Simulation summary

Ga₄SnSb₂Se(101) surface (space group I4̄2m), Ga-terminated, with Se beneath, from the bulk band edges | HSE06 | valence band maximum below the vacuum level 4.60 eV
antimony(III) sulfide (Sb₂S₃) (space group C2/m), (001)-oriented surface, S-terminated, with Sb beneath, from the bulk band edges | r2SCAN+rVV10 | valence band maximum below the vacuum level 5.90 eV
Ba₃SrMo₄O₁₆(001) surface (space group P1), Ba-terminated, with O and O beneath, from the bulk band edges | r2SCAN | valence band maximum below the vacuum level 5.80 eV
monoclinic vanadium trioxide(100) surface, O-terminated, with V beneath, from the bulk band edges | HSE06 | valence band maximum below the vacuum level 4.99 eV
potassium hydrogen phosphoramidate (KPO₃NH₃) (space group P2₁/c), (001)-oriented surface, K-terminated, with O beneath, from the bulk band edges | r2SCAN | valence band maximum below the vacuum level 5.58 eV
MgGa₂V₃O₈(110) surface (space group C2/m), Ga-terminated, with 4 O beneath, from the bulk band edges | r2SCAN | valence band maximum below the vacuum level 4.65 eV
ordered Mg₀.₇₅Zn₀.₂₅O(010) surface (space group Cmmm), Mg₂O₂-terminated, with MgZnO₂ beneath, from the bulk band edges | HSE06 | valence band maximum below the vacuum level 5.96 eV
Sr₂TaMoO₆(001) surface (space group I4/m), TaMoO₄-terminated, with Sr₂O₂ beneath, from the bulk band edges | HSE06 | valence band maximum below the vacuum level 3.74 eV
BaGa2O4 (space group P6322), (10-10) surface, ending in Ba2O2 over Ga2O3, from the bulk band edges | r2SCAN | valence band maximum below the vacuum level 5.44 eV
LaPO4 (space group P6222), (11-20) surface, ending in half a plane of O over half a plane of O, half a plane of La2P2, half a plane of O, 2 O, half a plane of O and LaP, from the bulk band edges | HSE06 | valence band maximum below the vacuum level 8.40 eV
Ca₂Fe₇O₁₁(001) surface (space group C2/m), CaO-terminated, with O and Fe beneath, from the bulk band edges | r2SCAN | valence band maximum below the vacuum level 2.51 eV
LiBeAs(100) surface (space group P4/nmm), LiBeAs-terminated, with LiBeAs beneath, from the bulk band edges | HSE06 | valence band maximum below the vacuum level 4.60 eV